Computed values

r2SCAN with HSE06's shift predicts that a-As0.2Sb0.27Te0.53 (remark: a learned potential made the glass) has a refractive index at 1550 nm of 4.801. r2SCAN with HSE06's shift gives a-Ge0.34Te0.66 (remark: a learned potential made the glass) a refractive index at 1550 nm of 4.679.